DFT results

| Crystal | Symmetry | System | Theory | Calculated bandgap energy [eV] |
|---|---|---|---|---|
| tetragonal PtSrTe | I4_1md, tetragonal | - | WC | 0.0 |
| Ca6S5Se | C2/m | at 4 GPa | r2SCAN+D3(BJ)-ATM | 2.5 |
| trigonal Al3Ga5TeSe7 | P3m1, trigonal | (0001) biaxial strain, ε = -2.25% | HISS+SOC | 0.6 |
| Rb2TeO3 | P321 | -1.5% biaxial strain in the (0001) plane | HSE06 | 4.8 |
| monoclinic Ge4S2SeTe | Cm, monoclinic | under 0.5 GPa pressure | HSE06 | 0.5 |
| cubic InCuPdTi | F-43m, cubic | - | BEEF-vdW | 0.0 |
| tetragonal Zn2NbTa | P4/mmm, tetragonal | - | LDA | 0.0 |
| trigonal GeSi2 | P-3m1, trigonal | under 1.5 GPa pressure | optB88-vdW | 0.6 |
| trigonal Ga3AlS4F4 | P3m1, trigonal | - | DD-RSH-CAM | 5.8 |
| rhombohedral NbSi3CGe3 | R3m, rhombohedral | - | r2SCAN | 0.0 |
| orthorhombic W3V | Immm, orthorhombic | - | WC | 0.0 |
| tetragonal RbNa2PS4 | I-42m, tetragonal | - | HSE06 | 3.8 |
| hexagonal SrBa2Cl6 | P-62m, hexagonal | - | PBE0-1/3+SOC | 7.1 |
| BaPtF6 | R-3m | - | HSE06 | 4.8 |
| SrZnGa | Imm2 | - | N12 | 0.0 |
| cubic ZnBa2SeO6 | Fm-3m, cubic | - | HSE06 | 1.5 |